DFT results

* LaAgSi [I4$_{1}$md]: optB88-vdW DOS within ~0.2 eV of E$_{F}$ 0.795 states/eV per atom